Compound & Space group & Method & Shortest Cd–neighbor distance in the first coordination shell [Å] & Longest Cd–X distance (X = first-shell neighbor) [Å] \\
\hline
monoclinic CdClI & P2_1/m & HSE06+D3 & 2.648 & 2.985 \\
CdHg4Se2Te3 & C2/m & DFT-r2SCAN & 2.923 & 2.943 \\